DFT results

Formula, Space group, Method, Result
Ag3Br2F6Mn, C2/m, r²SCAN+U, magnetization M 0.19 μB/atom
Cs2UOCl5, I4mm, r²SCAN+U shifted to the HSE06 gap, ordinary-ray index of refraction at a wavelength of 589 nm 1.70; RI at 589 nm (along c) 1.72
ZrW4Mo5, P4/mmm, r²SCAN, E_form -0.01 eV/atom
PtCuGa, P3m1, r²SCAN, "real part of the relative permittivity at 633 nm -2.4; optical dielectric constant (imaginary part, 633 nm) 11"
IrK3O6Zn2, C2/m, r²SCAN, NN Ir–O separation 1.99 Å; NN Zn–O separation 2.15 Å; NN K–O separation 2.61 Å
BeBr6Rb4, Cm, HSE, theoretical energy gap 5.09 eV
MgZn2O3, Cc, r²SCAN, "hole effective mass mh* at 5° from the (001) normal 1.4 m0; m*h,b 3.2 m0; hole band mass in a direction inclined at 5° to [100] 3.2 m0"
Zr2AlSi, P21/m, r²SCAN, average net Bader charge per Zr atom 1.24 e; average net Bader charge per Al atom -0.15 e; average net Bader charge per Si atom -2.33 e